DFT results

Ba2PbSnO6 (barium lead tin oxide) (P4/mmm, No. 123), +1% uniaxial deformation along [110]
functional: r2SCAN meta-GGA
energy relative to the unstrained structure: 0.897 meV atom⁻¹
axial stress under uniaxial loading (tensile positive): 2.158 GPa

ordered Ta0.75Nb0.25Co2 (R3m, No. 160), +3% biaxial strain in (0001), no Poisson relaxation
functional: PET-OMat-S (machine-learned potential)
energy relative to the unstrained structure: 33.22 meV atom⁻¹
average of the two in-plane principal stresses (tension taken as positive): 13.41 GPa

SnSi5C6 (P3m1, No. 156), (10-10) plane strained biaxially by -0.75%
functional: PET-MAD-S 1.6 (machine-learned potential)
energy relative to the unstrained structure: 1.916 meV atom⁻¹
average of the two in-plane principal stresses (tension taken as positive): -3.664 GPa

Zn6S3SeTe2 (P3m1, No. 156), (0001) plane strained biaxially by -0.8%
functional: Stillinger-Weber (force field)
energy relative to the unstrained structure: 1.924 meV atom⁻¹
average of the two in-plane principal stresses (tension taken as positive): -1.665 GPa

In3PSb2 (I-4m2, No. 119), (001) plane strained biaxially by +1.5%
functional: PET-MAD-S 1.6 (machine-learned potential)
energy relative to the unstrained structure: 2.802 meV atom⁻¹
average of the two in-plane principal stresses (tension taken as positive): 0.935 GPa

Ga5AlSb6 (C222), -4.5% biaxial strain in the (001) plane, other dimensions held
functional: PET-MAD-S 1.6 (machine-learned potential)
energy relative to the unstrained structure: 45.21 meV atom⁻¹
average of the two in-plane principal stresses (tension taken as positive): -6.183 GPa

ZrTi2Nb2N5 (zirconium titanium niobium nitride) (R3m, No. 160), +4.5% [0001]/[1-100] shear strain
functional: PET-OMat-S (machine-learned potential)
energy relative to the unstrained structure: 11.46 meV atom⁻¹
shear stress: 7.729 GPa

Sc2InAlO6 (scandium indium aluminum oxide) (R3, No. 146), (0001) plane strained biaxially by +1%
functional: SevenNet-0 (machine-learned potential)
energy relative to the unstrained structure: 2.460 meV atom⁻¹
average of the two in-plane principal stresses (tension taken as positive): 3.460 GPa

CdTe (cadmium telluride), (111) plane strained biaxially by +2%
functional: PBEsol+D3
energy relative to the unstrained structure: 5.823 meV atom⁻¹
average of the two in-plane principal stresses (tension taken as positive): 1.465 GPa

ordered Zr0.2Ti0.8N (R-3m, No. 166), (0001) plane strained biaxially by +0.8%
functional: GFN1-xTB (tight binding)
energy relative to the unstrained structure: 2.029 meV atom⁻¹
average of the two in-plane principal stresses (tension taken as positive): 3.528 GPa

wurtzite AlP (P63mc, No. 186), +1.12% [11-20]/[0001] shear strain
functional: AM05
energy relative to the unstrained structure: 0.295 meV atom⁻¹
shear stress: 0.410 GPa

Ca2MgZn3O6 (R3), -3% biaxial strain in the (0001) plane, other dimensions held
functional: SevenNet-0 (machine-learned potential)
energy relative to the unstrained structure: 17.55 meV atom⁻¹
average of the two in-plane principal stresses (tension taken as positive): -7.021 GPa

Pt3Pd5Ge8 (Pm), +1% biaxial strain in the (100) plane
functional: MACE-MPA-0 (machine-learned potential)
energy relative to the unstrained structure: 1.532 meV atom⁻¹
average of the two in-plane principal stresses (tension taken as positive): 1.468 GPa

2H-SiC, (10-10) plane strained biaxially by +1.6%
functional: PET-OMAD-S (machine-learned potential)
energy relative to the unstrained structure: 8.496 meV atom⁻¹
average of the two in-plane principal stresses (tension taken as positive): 8.037 GPa

Sn3GeSi8 (Cm, No. 8), -1% uniaxial deformation along [010]
functional: DFT (PBEsol)
energy relative to the unstrained structure: 0.845 meV atom⁻¹
axial stress under uniaxial loading (tensile positive): -1.199 GPa

α-GaAsO4 (P3121), +3% biaxial strain in the (11-20) plane, other dimensions held
functional: MACE-MPA-0 (machine-learned potential)
energy relative to the unstrained structure: 6.433 meV atom⁻¹
average of the two in-plane principal stresses (tension taken as positive): 2.132 GPa

ordered GaP0.25As0.75 (Pc, No. 7), +3% biaxial strain in (010), no Poisson relaxation
functional: PET-OMat-S (machine-learned potential)
energy relative to the unstrained structure: 18.98 meV atom⁻¹
average of the two in-plane principal stresses (tension taken as positive): 4.091 GPa

ordered Sn0.2Si0.8C (R3m, No. 160), (0001) plane strained biaxially by +4.5%
functional: GFN1-xTB (tight binding)
energy relative to the unstrained structure: 65.57 meV atom⁻¹
average of the two in-plane principal stresses (tension taken as positive): 18.40 GPa

ordered HgSe0.4Te0.6 (R3m, No. 160), (001) plane strained biaxially by +3%
functional: SevenNet-l3i5 (machine-learned potential)
energy relative to the unstrained structure: 12.71 meV atom⁻¹
average of the two in-plane principal stresses (tension taken as positive): 1.905 GPa

ordered Ge0.9Si0.1 (I-4m2, No. 119), +3.38% [001]/[110] shear strain
functional: GFN1-xTB (tight binding)
energy relative to the unstrained structure: 3.499 meV atom⁻¹
shear stress: 1.364 GPa

NbW2MoSe8 (niobium tungsten molybdenum selenide) (Pmm2, No. 25), -3.6% uniaxial deformation along [001]
functional: GFN1-xTB (tight binding)
energy relative to the unstrained structure: 11.33 meV atom⁻¹
axial stress under uniaxial loading (tensile positive): -5.456 GPa

CuAu-ordered In0.5Ga0.5Sb, +2.4% uniaxial deformation along [100]
functional: DFT (PBEsol)
energy relative to the unstrained structure: 3.218 meV atom⁻¹
axial stress under uniaxial loading (tensile positive): 1.438 GPa

YScSi2O7 (C2), +3.6% shear strain between [010] and [100]
functional: DFT (PBEsol)
energy relative to the unstrained structure: 2.869 meV atom⁻¹
shear stress: 2.082 GPa

RuCo3GeSi3 (R3), +1.6% uniaxial strain along [11-20]
functional: PET-OMat-S (machine-learned potential)
energy relative to the unstrained structure: 2.166 meV atom⁻¹
axial stress under uniaxial loading (tensile positive): 3.600 GPa

CSi9 (I-4, No. 82), +3% [100]/[001] shear strain
functional: PET-MAD-S 1.6 (machine-learned potential)
energy relative to the unstrained structure: 4.345 meV atom⁻¹
shear stress: 2.602 GPa

ZrGeSb (P4/nmm, No. 129), +4.5% [100]/[001] shear strain
functional: PET-MAD-S 1.6 (machine-learned potential)
energy relative to the unstrained structure: 11.15 meV atom⁻¹
shear stress: 3.543 GPa

In2Ni3PBr (R3m, No. 160), (0001) plane strained biaxially by +2%
functional: PET-OMat-S (machine-learned potential)
energy relative to the unstrained structure: 5.017 meV atom⁻¹
average of the two in-plane principal stresses (tension taken as positive): 2.216 GPa

Ti3PtSi4 (titanium platinum silicide) (Pm, No. 6), (001) plane strained biaxially by +2%
functional: PET-OMAD-S (machine-learned potential)
energy relative to the unstrained structure: 2.319 meV atom⁻¹
average of the two in-plane principal stresses (tension taken as positive): 1.391 GPa

Cu2SrB2O6 (I4/mcm, No. 140), +3% biaxial strain in (100), no Poisson relaxation
functional: PET-OMat-S+D3(BJ) (machine-learned potential)
remark: not the ground state
energy relative to the unstrained structure: 12.42 meV atom⁻¹
average of the two in-plane principal stresses (tension taken as positive): 4.998 GPa

CoAs2 (cobalt arsenide) (P21/c, No. 14), +1.5% [010]/[001] shear strain
functional: DFT (PBEsol)
energy relative to the unstrained structure: 1.316 meV atom⁻¹
shear stress: 1.875 GPa

Sn4S3Se (Imm2), -3% uniaxial strain along [100], other dimensions held
functional: rev-vdW-DF2
energy relative to the unstrained structure: 6.542 meV atom⁻¹
axial stress under uniaxial loading (tensile positive): -2.796 GPa

WGeSi (I4mm, No. 107), (001) plane strained biaxially by -2%
functional: PET-OMat-S (machine-learned potential)
energy relative to the unstrained structure: 16.38 meV atom⁻¹
average of the two in-plane principal stresses (tension taken as positive): -9.203 GPa